Computed values

[r²SCAN] Sc4Ni2Sn5 (P2/m), 119Sn Mössbauer spectrum: average Mössbauer isomer shift (IS) referenced to CaSnO3 or SnO2 = 2.04 mm/s
[r2SCAN+U shifted to the HSE06 gap] CeCr(AsO4)2 (P-3): n∞ = 1.82, electronic contribution to the dielectric constant = 3.33, refractive index at 589 nm = 1.85, birefringence in the long-wavelength limit = 0.007, birefringence Δn at 589 nm = 0.006, Abbe no. = 56
[r²SCAN] YWFe6Co5 (Imm2): yttrium 4d occupation number per atom = 2.3, occupied Y 4d band center relative to the Fermi level = -2.51 eV, tungsten 5d occupation number per atom = 5.2, occupied W 5d band center relative to the Fermi level = -2.97 eV, iron 3d occupation number per atom = 6.7, occupied Fe 3d band center relative to the Fermi level = -2.76 eV
[r2SCAN+rVV10] La3Au3Bi4 (I-43d): nearest-neighbour bond length d(Au–Bi) = 2.91 Å, nearest-neighbour bond length d(La–Au) = 3.16 Å
[r²SCAN] KNaSO4 (P-3m1): electron effective mass m* = 0.54 m_e
[r²SCAN] Ni3AuC (Pm-3m): interband imaginary permittivity ε″ at 3 eV = 9.6, interband imaginary permittivity ε″ at 5 eV = 8.3
[r2SCAN+rVV10] La3CBi (Pnma): principal component of the electric field gradient at the carbon site = -1.09 ×10²¹ V/m², quadrupole asymmetry parameter for carbon = 0.82, principal component of the electric field gradient at the bismuth site = -13.5 ×10²¹ V/m², quadrupole asymmetry parameter for bismuth = 0.52, magnitude of the Bi quadrupole coupling constant = 138 MHz, position of the highest-frequency peak in the bismuth NQR spectrum = 22.5 MHz
[r²SCAN] Ta4Nb3Zn (P4/mmm): principal component of the electric field gradient at the zinc site = -1.17 ×10²¹ V/m², quadrupole asymmetry parameter for zinc = 0.00, magnitude of the Zn quadrupole coupling constant = 3.47 MHz, position of the highest-frequency peak in the zinc NQR spectrum = 1.04 MHz
[r2SCAN+rVV10] Si3H (R-3m): average Bader charge of Si = 0.22 e, average Bader charge of H = -0.66 e
[r²SCAN] Sc2Ti2BiSb (I4mm): scandium 3d occupation number per atom = 2.0, occupied Sc 3d band center relative to the Fermi level = -1.72 eV, titanium 3d occupation number per atom = 3.0, occupied Ti 3d band center relative to the Fermi level = -1.26 eV, bismuth 6s occupation number per atom = 1.6, occupied Bi 6s band center relative to the Fermi level = -11.79 eV
[r2SCAN+rVV10] C14H9MnO7 (P-1): oxygen 2p occupation number per atom = 4.4, oxygen 2p band centre (filled states only, valence band top at zero) = -5.28 eV
[r²SCAN] CuScZrSe4 (Imma): elastic stiffness C44 = 35.8 GPa, elastic stiffness C55 = 35.5 GPa, elastic stiffness C66 = 22.3 GPa